Simulation summary

subsurface Cl migration toward the (0001) surface of Ru, Cl coverage 1.7 nm⁻², outward, lowest-energy site at 2.15–4.3 Å depth → lowest-energy surface site by BEEF-vdW on rescaled rev-vdW-DF2 geometries (remark: not checked against measurements; metastable, as a structure with a displaced host atom lies over 1 eV lower; the saddle leads to a state with a displaced host atom; not the effective barrier, as the route passes a lower minimum that would trap the atom) => energy of the saddle point relative to the starting site, without zero-point energy 0.08 eV
Si3H8 adsorbed on Si-terminated NbSi2(10-12) precovered with 6.5 Br per nm², 1.53 nm² cell by rev-vdW-DF2 (remark: this method missed its lab check on clean surfaces; the surface itself rearranges; an adsorbed state may be short-lived; it may split as it lands; it binds differently on the clean surface) => ΔE$_{ads}$ relative to the clean surface (positive = weaker adsorption) 1.10 eV
monoclinic hafnium(IV) oxide (P2$_{1}$/c), In$_\text{Hf}$-Ti$_\text{Hf}$, charge 0, spin 1/2, about C1 symmetry, nucleus: Hf with 7 O at 2.03 to 2.24 Å, 3.94 Å from the atom with the most spin by HSE06 (remark: hardly checked against measurements for such a metal; a lower, rearranged state exists; the isotropic part lacks core polarization) => principal component of A(¹⁷⁷Hf) with the smallest absolute value -1.88 MHz, principal component of A(¹⁷⁷Hf) with the second-largest magnitude -1.92 MHz, ¹⁷⁷Hf HFC principal value A$_{ii}$ (greatest in magnitude) -2.04 MHz
hafnium zirconate (HfZrO$_{4}$) (Pc), Ga$_\text{Hf}$-W$_\text{Hf}$, polar orthorhombic phase, Hf and Zr in alternate (001) planes, charge -1, spin 1, about C1 symmetry, nucleus: Hf with 7 O at 2.04 to 2.26 Å, 3.53 Å from the atom with the most spin by r²SCAN on HSE06 geometries => integrated spin magnetization in the atom's Voronoi volume 0.004 electrons
beta-Ga2O3 (C2/m), Li on Ga's site next to N on O's site, charge +2, spin 1/2, on the Ga site with 4 O at a mean 1.84 Å and the O site with 3 Ga at a mean 1.87 Å, about C1 symmetry, nucleus: O with 1 N at 1.33 Å and 2 Ga at 2.17 to 2.22 Å, 1.33 Å from the atom with the most spin by HSE06 => p-orbital spin population in the atom's PAW sphere 0.133 electrons
ZrCp(NMe2)3 adsorbed on Si(100)-(2×1), with one F on each dimer atom, coverage 0.85 per nm², reacted: split into ZrC9H17N2F (with F from the surface, on F) and C2H6N (on Si), 1 Zr-N bond opened by HSE06-D3//r²SCAN+rVV10 (remark: not checked against measurements; other products may be lower) => reactive chemisorption energy, gas-phase reference (negative = exothermic) -1.81 eV
the reaction Si3H8* → SiH3SiH2* + SiH3* on Si-terminated IrSi(011) (axes b < a < c) precovered with 2.5 CH2CHCH2 per nm², 1.57 nm² cell by harmonic transition-state theory on rev-vdW-DF2 (remark: this method missed its lab check on clean surfaces' barriers; the layer rearranges into a higher form than its reference, and a lower one may exist; the path may rise further; only an estimate, as no saddle converged; further bonds break past the saddle) => lg(k$_{rev}$/s⁻¹) at 300 °C, site-normalised, unit coverages -18.4, log10 of the unblocked reaction probability per gas-surface encounter at 300 °C (no blocking by the layer) -8.1
H$_{3}$O⁺-assisted cleavage of the Ge–N bond in GeF$_{3}$-NH$_{2}$ (a model cluster for the oxidized germanium nitride surface) by HF in water, explicit solvation by 3 extra waters, 1 molar etchant in preassociated form, associative channel by LC-ωPBE-D3(BJ)/SMD//B3LYP-D4 (remark: this method missed its lab check; in ωB97M-V/SMD it lies below a neighboring minimum, so is no barrier from that side) => TS2 free energy referenced to the free reactants (H-transfer step, T = 25 °C) -9.6 kJ/mol
B_Ge at a Ge dangling-bond site backed by three Ge atoms near the Ge(001)/HfO$_{2}$ interface, in the germanium layer, 0.6 Å away from interface 2 with HfO$_{2}$, bottom (001) face by r²SCAN (remark: one site in one model; one charge is only metastable; the same calculation in HSE06 missed its lab check) => energy of the 0/-1 charge transition level above the valence-band maximum of germanium 0.32 eV
monoclinic zirconium(IV) oxide (P2$_{1}$/c), N$_\text{O}$-Ta$_\text{Zr}$, charge +1, spin 1/2, on the O site with 3 Zr at a mean 2.09 Å, about C1 symmetry, nucleus: N with 1 Ta at 2.03 Å and 2 Zr at 2.18 to 2.25 Å, part of the defect and with the most spin by HSE06 (remark: this charge is never the stable one) => ¹⁴N Fermi contact hyperfine constant 18.7 MHz, ¹⁴N anisotropic hyperfine constant b (A∥ = a + 2b) 36.3 MHz, ¹⁴N nuclear quadrupole coupling constant 6.16 MHz, quadrupolar asymmetry parameter η$_{Q}$ 0.14, integrated spin magnetization in the atom's Voronoi volume 0.841 electrons, spin-up minus spin-down s occupation in the atom's PAW sphere 0.017 electrons
amorphous indium gallium oxide with an atomic In:Ga ratio of 1:5, O atom (bonded to 2 In and 1 Ga; 3.21 Å from the defect) at an O vacancy holding one H (charge -1; as H on metal; the missing O was bonded to 1 In and 2 Ga; nearest metals In at 1.8 Å, Ga at 2.0 Å, Ga at 2.2 Å, Ga at 3.3 Å and Ga at 3.5 Å) by LAK on r²SCAN geometries (remark: such values missed their lab check; a learned potential made the glass; metals trap two of the electrons, and in HSE06 such forms are almost never as stable as charge +1) => ¹⁷O quadrupolar coupling constant C_Q 3.22 MHz
interfacial Hf in the Cu(111)/Ta-TaN(0001) coincidence interface (Ta-terminated TaN, WC structure type), 1 solute per 0.66 nm², 4:3 surface unit cell match, twist angle 30°, TaN strain -0.6% and -0.6% by r²SCAN (remark: this method missed its lab check; an idealized interface, with no sites tried inside the TaN; the host has moments that may be an artifact; the conductor would break within itself first) => Rice-Wang strengthening energy per solute atom (positive = strengthening, negative = embrittling), solute remaining on the TaN surface 0.23 eV, segregation-induced change in W$_{sep}$ per unit area (solute staying on the TaN fracture surface) 0.06 J/m^2
adsorbed CF$_{2}$ on a bare α-Al$_{2}$O$_{3}$ (1$\bar{1}$02) surface, adsorbed as the whole molecule, 0.82 per square nanometre by r²SCAN+rVV10 (remark: at best metastable, as a reacted form is lower in r2SCAN+rVV10; a bond of the surface opens) => net Bader charge of the adsorbate -0.27 e, adsorption-induced vacuum level shift 0.74 eV
amorphous In-Ga oxide (In:Ga = 2:1), In atom (with a share of the trapped electrons; neighbours O at 2.13, 2.19, 2.21 and 2.39 Å; nearest metal Ga at 2.86 Å; 1.9 Å from the defect) at an O vacancy (charge 0; the missing O was bonded to 2 In and 1 Ga; nearest metals Ga at 1.6 Å, In at 1.9 Å, In at 2.6 Å, Ga at 3.1 Å and In at 3.6 Å) by r²SCAN (remark: such values missed their lab check, which had only other elements; a learned potential made the glass; the sign means little, as η is near 1) => ¹¹⁵In nuclear quadrupole coupling constant (C_Q) -203 MHz, η$_{Q}$ 0.94
adsorbed AlH$_{3}$Br on the Al-terminated ZrAl$_{3}$(110) slab in the D0₂₃ structure by rev-vdW-DF2 (remark: some starts fell apart, so it may be short-lived) => net Bader charge of the adsorbate -1.80 e, ΔΦ upon adsorption (1 adsorbate per 1.47 nm²) 0.26 eV, wavenumber of the stiffest harmonic adsorbate mode 1286 cm⁻¹
reaction Ir(EtCp)(cod)* → Ir(cyclo[C(CH2CH2)CHCHCHCH])(cod)* + H* on Ir(100), cod: 1,5-cyclooctadiene by harmonic transition-state theory on rev-vdW-DF2 (remark: this method missed its lab check on barriers) => decadic logarithm of the forward rate coefficient in s⁻¹ at 200 °C 8.7, decadic logarithm of the forward rate coefficient in s⁻¹ at 300 °C 9.4, decadic logarithm of the forward rate coefficient in s⁻¹ at 400 °C 9.9, base-10 logarithm of the reactive sticking coefficient at 300 °C 0.0